crystal	case	theory	remark	segregation energy E_seg (zero: solute substituting in bulk RuAl, negative: bound) [eV]
Co substituting for Ru at the Σ5 (310)[001] symmetric tilt grain boundary in CsCl-type RuAl	substituting for Ru 1.2 Å from the boundary plane, one solute atom per 0.84 nm²	r2SCAN meta-GGA	not checked against measurements	0.27